Within r2SCAN meta-GGA, Y₃Pd₅Al intermetallic [Imma] is found to have an imaginary dielectric function ε2 (interband only) at 0.5 eV of 73, an imaginary dielectric function ε2 (interband only) at 0.75 eV of 44, an imaginary dielectric function ε2 (interband only) at 1 eV of 35, an imaginary dielectric function ε2 (interband only) at 1.25 eV of 26, an imaginary dielectric function ε2 (interband only) at 1.5 eV of 21 and an imaginary dielectric function ε2 (interband only) at 2 eV of 14. Sn₄Bi intermetallic [R3̄m] was studied in r2SCAN+rVV10, where its imaginary dielectric function ε2 (interband only) at 0.5 eV equals 123, its imaginary dielectric function ε2 (interband only) at 0.75 eV equals 68, its imaginary dielectric function ε2 (interband only) at 1 eV equals 46, its imaginary dielectric function ε2 (interband only) at 1.25 eV equals 35, its imaginary dielectric function ε2 (interband only) at 1.5 eV equals 32 and its imaginary dielectric function ε2 (interband only) at 2 eV equals 27. Within r2SCAN meta-GGA, the scandium rhodium germanide Sc₄Rh₃Ge [Pmmm] is found to have an imaginary dielectric function ε2 (interband only) at 0.5 eV of 92, an imaginary dielectric function ε2 (interband only) at 0.75 eV of 51, an imaginary dielectric function ε2 (interband only) at 1 eV of 38, an imaginary dielectric function ε2 (interband only) at 1.25 eV of 32, an imaginary dielectric function ε2 (interband only) at 1.5 eV of 19 and an imaginary dielectric function ε2 (interband only) at 2 eV of 9.7. Within r2SCAN meta-GGA, SrLaSn2 [P4/mmm] is found to have an imaginary dielectric function ε2 (interband only) at 3 eV of 13 and an imaginary dielectric function ε2 (interband only) at 5 eV of 6.5. the palladium tin antimonide Pd₆SnSb₂ [P6̄2m] was studied in r2SCAN meta-GGA, where its imaginary dielectric function ε2 (interband only) at 3 eV equals 9.5 and its imaginary dielectric function ε2 (interband only) at 5 eV equals 6.7. Within r2SCAN meta-GGA, Ag₄Au₂In₃ intermetallic [P1̄] is found to have an imaginary dielectric function ε2 (interband only) at 0.5 eV of 86, an imaginary dielectric function ε2 (interband only) at 0.75 eV of 54, an imaginary dielectric function ε2 (interband only) at 1 eV of 40, an imaginary dielectric function ε2 (interband only) at 1.25 eV of 28, an imaginary dielectric function ε2 (interband only) at 1.5 eV of 23 and an imaginary dielectric function ε2 (interband only) at 2 eV of 16. Within r2SCAN+rVV10, the strontium tin nitride Sr₂Sn₂N [P2₁/m] is found to have an imaginary dielectric function ε2 (interband only) at 3 eV of 11 and an imaginary dielectric function ε2 (interband only) at 5 eV of 6.3. Ag₄Zn intermetallic [R3̄m] was studied in r2SCAN meta-GGA, where its imaginary dielectric function ε2 (interband only) at 3 eV equals 2.0 and its imaginary dielectric function ε2 (interband only) at 5 eV equals 3.5.